First-principles data

DFT-PBEsol gives Y$_9$In$_3$O$_2$ [#164] a cell volume per atom of 23.1 Å³ per atom.